Simulation summary

Q: What does HISS give for an O atom in an interstitial position near the boundary between monoclinic HfO2(001) and amorphous SiO2 (2.1 Å into the monoclinic HfO2 from interface 1, bonded to 1 O at charge +2, bonded to 1 Hf + 2 Si at charge -2) (remark: one site in one model; a metastable level in HSE06; includes a wider rearrangement of the stack; the defect moves or rebonds away from this site; its depth differs with its charge; the same calculation in HSE06 missed its lab check)?
A: The CTL (+2/+1) relative to the m-HfO2 VBM is 2.99 eV.